Calculated properties

## surface step Rh(CH2CHCH2)3* + O* → Rh(CH2CHCH2)2(CH2CHCH)* + OH* on an Rh(111) slab carrying 5.1 preadsorbed O atoms per nm², 1.57 nm² cell
harmonic transition-state theory on optB88-vdW//rev-vdW-DF2 results
remark: the same calculation in rev-vdW-DF2 missed its lab check on clean surfaces' barriers; may be too fast, as any rise to the separated fragments isn't counted
log10 of the forward rate constant in site⁻¹ s⁻¹ at 200 °C and unit coverages: 6.6
log10 of the forward rate constant in site⁻¹ s⁻¹ at 300 °C and unit coverages: 7.7
log10 of the forward rate constant in site⁻¹ s⁻¹ at 400 °C and unit coverages: 8.4

## (0001)-oriented α-Al2O3 with its surface hydroxylated to 15.3 bridging OH per nm², Hf atom (bonded to 4 O, and to 3 O of the surface) of intact adsorbed Hf(OMe)4, coverage 0.73 per nm²
r2SCAN+rVV10 results
smallest bond length d(Hf–O): 1.99 angstrom
largest bonded Hf–O distance: 2.05 angstrom
minimum Hf–O bond distance to the substrate: 2.38 angstrom
longest Hf–O bond length to the surface: 2.58 angstrom
vertical distance above the highest heavy atom of the adsorbate-free surface: 2.0 angstrom

## α-GeSe, Zn_Ge
HSE06 results
remark: a charge may not be stable
E(0/2-) - E_VBM: 1.23 eV
E_CBM - E(0/2-): 0.13 eV

## the reaction CHC* → C2* + H* on Si-terminated Mo5Si3(110)
harmonic transition-state theory on r2SCAN+rVV10//rev-vdW-DF2 results
remark: the same calculation in rev-vdW-DF2 missed its lab check on barriers; the barrier may be far too high, as the path may not begin at the reactant's lowest pose
decadic logarithm of the forward rate coefficient in s⁻¹ at 200 °C: -5.2
decadic logarithm of the forward rate coefficient in s⁻¹ at 300 °C: -2.1
decadic logarithm of the forward rate coefficient in s⁻¹ at 400 °C: 0.1
log10 of the reverse rate coefficient in s⁻¹ per surface site at 300 °C, for unit coverages of the reacting species: 5.2

## the gas-phase dissociative ionization e⁻ + CuF(OH) → CuF + OH⁺ + 2 e⁻
PBE0-D3(BJ)//ωB97X-D3(BJ) results
remark: not checked against measurements; the double hybrid and the other functionals disagree
thermochemical threshold at 0 K: 15.88 eV

## MgO, V_Mg, charge +1, spin 3/2, about C2v symmetry, nucleus: O with 5 Mg at 2.05 to 2.09 Å, 3.03 Å from the atom with the most spin, mean of 2 alike
r2SCAN on HSE06 geometries results
remark: HSE06, which gave the structure, may spread the hole too far
electric quadrupole interaction constant eQV_zz/h of O-17: -2.13 MHz
net unpaired spin inside the atomic Voronoi polyhedron: 0.201 electrons

## a Si dangling bond (backed by three C) near the interface of Al2O3 on 4H-SiC(0001), 0.8 Å into the 4H-SiC from interface 1, the Si face, (0001), of 4H-SiC against Al2O3, total charge 0, reaction: Si• + H2 → Si-H + H
r2SCAN results
remark: one path at one site in one model; only H's modes are counted; the same calculation in HSE06 missed its lab check
change in forward barrier height due to zero-point energy, for hydrogen: -0.122 eV
ZPE correction to the forward barrier (D): -0.086 eV
ZPVE correction to the reverse reaction barrier with H: -0.067 eV
ZPE correction to the reverse activation energy (D): -0.047 eV
reaction ZPE change, products minus reactants, with ¹H: -0.055 eV
zero-point vibrational energy (ZPVE) correction to the energy of reaction, deuterium case: -0.039 eV

## Ge(100)-2×1 with the dangling bond of every dimer atom saturated by one H, etch step (*Ge)2(*GeH)GeH + CF3(g) → (*Ge)2(*GeH)Ge• + CHF3(g) (CF3• taking H), 1.28 nm² cell
r2SCAN+rVV10 results
ΔE_ZPE (separated reactants → separated products): 0.15 eV

## the aqueous conversion of [Ru(C10H12N2O8)(H2O)]⁻ (octahedral, doublet, ligand bound by 2 amine N and 3 carboxyl O) to [Ru(C10H12N2O8)]⁻ (octahedral, doublet, ligand bound by 2 amine N and 4 carboxyl O), balanced by liquid water; ligand, in any protonation state: ethylenediaminetetraacetate
LC-ωPBE-D3(BJ)/SMD//B3LYP-D4 with no outer waters results
remark: not checked against measurements
standard Gibbs energy difference (products − reactants) at 25 °C: -18.5 kJ mol⁻¹

## bare monoclinic-phase HfO2 (-111) substrate, surface Hf atom (bonded to 6 O, and to N of the adsorbate; 0.9 Å below the adsorbate-free surface's top heavy atom; one of 3 alike) beside the adsorbed product of the step Hf(NMe2)4 → Hf(NMe2)3* + NMe2*, coverage 0.76 per nm²
r2SCAN ΔSCF on r2SCAN+rVV10 geometries results
remark: its lab check passed, but had no case like this; its calibration, in a metal, may not carry over; the product may have lower forms; less sure for a transition metal in a compound
Hf 4f7/2 binding energy (referenced to the vacuum level of the adsorbate-free surface, calibrated to one measured line): 21.53 eV

## the gas-phase ion-pair formation e⁻ + MgF(OH) → Mg(OH)⁺ + F⁻ + e⁻
B2GP-PLYP-D3(BJ)//ωB97X-D3(BJ) results
remark: not checked against measurements
thermochemical threshold at 0 K: 10.09 eV

## Si [Fd-3m, cubic], zirconium on a silicon site at a coherent twin boundary (CTB) on (111), charge 0
r2SCAN (VASP) results
remark: not checked against measurements; a lower structure may be missing
segregation energy at the site closest to the fault plane (negative = bound): 0.049 eV
minimum segregation energy among sites near the fault, negative if attractive: -0.528 eV
Δγ per 1% of sites (dilute random solution estimate): -10.5 mJ/m²

## HCl-adsorbed β-Si3N4(10-10) (2.3 molecules/nm², initially bare), reaction HCl(g) → HCl(surface, split or whole), 1.32 nm² cell
RPA@PBEsol//r2SCAN+rVV10 results
remark: not checked against measurements; a rebuilt layer, which a real surface needn't reach
mean energy of reaction for building up this coverage from zero: -4.22 eV

## P at the Cu(111)/TaN(0001) coincidence interface with Ta-terminated WC-type TaN, one solute atom per 0.66 nm², matched at 4:3 surface cells, rotated by 30°, TaN strained by -0.6% and -0.6%
r2SCAN results
remark: not checked against measurements; an idealized interface, with no sites tried inside the TaN; the host has moments that may be an artifact; the conductor would break within itself first
E_seg,FS (solute, bulk Cu substitutional site to TaN fracture surface, negative if bound): -2.68 eV

## half-Heusler MgPtSb
r2SCAN results
remark: not checked against measurements
total EPC strength λ: 0.402
transport lambda from the Eliashberg transport spectral function, 2∫α²_trF(ω)/ω dω: 0.399
ωln (log-averaged phonon frequency): 12.2 meV

## Al3Sc [Pm-3m, cubic], suspended 1.55 nm diameter [110]-oriented nanowire, 64 atoms per repeat, as Al48Sc16, 300 K, current along the wire, by projection on atomic spheres
r2SCAN results
G_undercoordinated/G_total (ballistic): 66.0 %

## single Br dopant replacing a host atom 2.5 Å under the Mo(111) surface
RPBE on rescaled rev-vdW-DF2 geometries results
remark: the same calculation in rev-vdW-DF2 missed its lab check on pure metals
energy to replace one molybdenum atom with bromine, referred to gaseous HBr less half a molecule of H2 and to solid molybdenum: 4.79 eV
energy of segregation from the corresponding site 5.2 Å deep to this site (negative if favorable): 0.29 eV

## the reaction Al(iPr-amd)Cl2* → Al(iPr-amd)Cl* + Cl* on Al/Co-terminated CoAl(110), iPr-amd: N,N'-diisopropylacetamidinate
r2SCAN+rVV10//rev-vdW-DF2 results
remark: this method puts whole depositions too far uphill; the program warned about an electronic state; the slab's lower magnetic state isn't used
reaction energy relative to isolated adsorbed species, without coadsorbate interactions: -0.68 eV

## gaseous GeClBr3⁻, doublet, anion of: tribromochlorogermane
ωB97X-D3(BJ) results
minimum Hirshfeld spin population on any Br atom: 0.10
most positive spin population of an individual bromine atom from Hirshfeld analysis: 0.26

## GaInO4Zn [P2/m, monoclinic], Al_Ga–F_i pair, Ga and Zn ordered in rows, charge -1
r2SCAN results
q_Bader(In) for one atom 3.2 Å from the defect center: 1.93 e
average Bader charge of 2 Zn atoms 3.2 Å from the defect center: 1.34 e
q_Bader(Ga) for one atom 3.9 Å from the defect center: 1.92 e
q_Bader(O) for one atom 4.3 Å from the defect center: -1.31 e

## O vacancy near the interface of SiO2 on polar GaN surfaces, 0.7 Å into the amorphous SiO2 from interface 1, the Ga face, (0001), of GaN against SiO2
HSE06 results
remark: one site in one model; shallow levels aren't counted
stable charge state q at EF = EV (GaN): 2 e
q(EF = E_CBM), GaN: 0.00 e

## gas-phase dissociation TiF4(SMe2)⁻ → TiF3(SMe2) + F⁻
ωB97M-V//ωB97X-D3(BJ) results
remark: not checked against measurements
energy change on dissociation at 0 K: 3.45 eV

## Be-doped monoclinic ZrO2 (P21/c) with Be on 3.12% of cation sites and charge-compensating vacancies on 1.56% of O sites, clamped to the polar phase's (001) plane at -2% biaxial strain, in its own lowest orientation, one quasi-random Zr31BeO63 cell
PBEsol results
remark: not checked against measurements
pseudocubic lattice parameter, shortest axis: 4.967 angstrom
middle pseudocubic lattice parameter: 5.148 angstrom
largest of the three pseudocubic cell lengths: 5.366 angstrom

## Ga3RuY [Pm-3m, cubic], r2SCAN structure
r2SCAN + SOC results
areal ballistic conductance for transport normal to the (001) plane: 0.357 ×10¹⁵ S/m²
areal ballistic conductance for transport normal to the (110) plane: 0.331 ×10¹⁵ S/m²
areal ballistic conductance for transport normal to the (111) plane: 0.331 ×10¹⁵ S/m²

## C-type O3Sc2, F_O–H_i pair, charge 0, atom: O with 4 Sc at 2.03 to 2.18 Å, 4.2 Å from the defect
r2SCAN ΔSCF results
remark: such values missed their lab check
EB(O 1s) − EB(O 1s, perfect crystal): 0.25 eV
initial-state component of the oxygen 1s XPS chemical shift, referenced to the defect-free host: 0.22 eV
ΔEB(O 1s) due to final-state effects (vs. the pristine host): 0.03 eV

## aqueous cleavage of the Si-N bond of Si(OH)2-NH in the ring Si(OH)2NH(SiH2NH)3 (a cluster model of silicon nitride) by F⁻, 3 further explicit waters, etchant at 1 mol/L, associative path
ωB97M-V/C-PCM//B3LYP-D4 results
remark: this method missed its lab check
ΔG(separated reactants → reactant complex) at 25 °C: 16.4 kJ mol⁻¹
first transition-state free energy referenced to the reactants at infinite separation (silicon–fluorine bond formation, 25 °C): 31.3 kJ mol⁻¹
ΔG of the first intermediate (adduct) vs. separated reactants at 25 °C: 23.4 kJ mol⁻¹
Gibbs free energy of the second transition state (H transfer) relative to the separated reactants at 25 °C: 70.9 kJ mol⁻¹
Gibbs energy ΔG of the 2nd intermediate (addition complex) relative to the infinitely separated reactants at 25 °C: 70.1 kJ mol⁻¹
Gibbs free energy of the third intermediate (adduct) relative to the separated reactants at 25 °C: 67.7 kJ mol⁻¹

## second transition state in the aqueous cleavage of the Ge-H bond of GeH(GeH3)F-H (a cluster model of germanium) by HF, 3 further explicit waters, etchant at 1 mol/L, associative path; at this point: Ge-H breaks and H transfer
B3LYP-D4/C-PCM results
d(Ge–H) for the bond to the leaving group: 1.848 angstrom
magnitude of the imaginary wavenumber: 1023 cm-1

## polar orthorhombic (Pca21) HfO2 with Ce on 6.25% of the cation sites, (111) film at +1% biaxial strain, one quasi-random Hf30Ce2O64 cell, single domain, axis 1 the long one and 3 along the polarization as counted from fluorite
PBEsol results
remark: not checked against measurements
e33: -1.31 C/m2
e31: -1.80 C/m2
e32: -1.44 C/m2
e15: -0.26 C/m2
e24: 0.68 C/m2

## Co6Ge6Li [P6/mmm, hexagonal], r2SCAN structure
LAK results
average carrier speed at the Fermi level: 4.93 ×10⁵ m/s

## AlH(CH3)2···H pre-reaction complex for gas-phase abstraction leading to Al(CH3)2 + H2, doublet
ωB97X-D3(BJ) results
r(Al–H) of the scissile bond: 1.71 angstrom
MBO(Al–H) for the bond broken during the reaction: 0.62
H–H distance (bond formed in the reaction): 1.32 angstrom
Mayer bond index for the H-H bond formed by the reaction: 0.21

## hexagonal SiC (4H, P6₃mc) with 1.3×10²¹ Al atoms/cm³ occupying 2.78% of the C positions, periodic array of neutral dopants, site beside 4 Si (quasi-cubic), at the undoped r2SCAN lattice, site symmetry 3m, no spin-orbit coupling
TASK on r2SCAN geometries results
remark: not checked against measurements; another form is close in energy, and other methods may prefer it
theoretical mean energy of the second-lowest minority-spin impurity band in the gap (above the valence band edge): 1.46 eV
theoretical bottom of the second-lowest minority-spin impurity band in the gap (above the valence band edge): 1.14 eV
theoretical top of the second-lowest minority-spin impurity band in the gap (above the valence band edge): 2.11 eV
filling of the second-lowest minority-spin impurity band in the gap: 81 %
share on Al of the second-lowest minority-spin impurity band in the gap: 21 %
proportion of the second-lowest in-gap impurity band localised on the neighbours of Al (minority spin): 31 %

## 5-layer stack of WSe2 in AbA BcB AbA BaB CbC stacking, sites lettered from the bottom, anions in capitals
rev-vdW-DF2 with spin-orbit coupling results
remark: not checked against measurements
energy of the valence band top at the Gamma point measured from the vacuum level above: -4.965 eV
layer 1 character of the valence-band maximum (bottom layer = 1): 9 %
layer 2 character of the valence-band maximum (bottom layer = 1): 39 %
layer 3 character of the valence-band maximum (bottom layer = 1): 35 %
layer 4 character of the valence-band maximum (bottom layer = 1): 15 %
layer 5 character of the valence-band maximum (bottom layer = 1): 2 %